Computed values

According to DFT (r2SCAN), a neutral Al vacancy in ZnGaAlSe4 [I-4] (Al-rich) has a formation energy E_f of 5.4 eV.